Computed values

Q: What does r2SCAN give for an Ir/a-Al₂O₃ stack (remark: a learned potential made the glass)?
A: The work function Φ of the detached electrode is 5.189 eV and the work of separation W_sep without relaxation is 1.412 J/m².

Q: What does r2SCAN give for a largely disordered AlZr/a-Al₂O₃ stack (remark: a learned potential made the glass)?
A: The work function Φ of the detached electrode is 3.615 eV and the work of separation W_sep without relaxation is 2.987 J/m².

Q: What does r2SCAN give for a crystalline Hf₃Ta/a-ZrO₂ stack, with 7 interfacial O atoms per nm² (remark: a learned potential made the glass)?
A: The work function Φ of the detached electrode is 3.853 eV and the work of separation W_sep without relaxation is 2.884 J/m².

Task: estimate the r2SCAN result for a NbPt/a-HfO₂ stack (remark: a learned potential made the glass).
Answer: work function Φ of the detached electrode 4.023 eV and work of separation W_sep without relaxation 2.812 J/m²

Task: estimate the r2SCAN result for a crystalline Cr₃Ni/a-ZrO₂ stack, with 2 interfacial O atoms per nm² (remark: a learned potential made the glass).
Answer: work function Φ of the detached electrode 4.646 eV and work of separation W_sep without relaxation 3.233 J/m²

Q: What does r2SCAN give for a crystalline W₃TiN₄/a-Al₂O₃ stack, with 4.5 interfacial O atoms per nm² (remark: a learned potential made the glass)?
A: The work function Φ of the detached electrode is 5.646 eV.

Task: estimate the r2SCAN result for a largely disordered CuLu/a-HfO₂ stack, with 4.5 interfacial O atoms per nm² (remark: a learned potential made the glass).
Answer: work function Φ of the detached electrode 3.585 eV

Q: What does r2SCAN give for a largely disordered Cd₃Al/a-Al₂O₃ stack, with 4.5 interfacial O atoms per nm² (remark: a learned potential made the glass)?
A: The work function Φ of the detached electrode is 4.898 eV.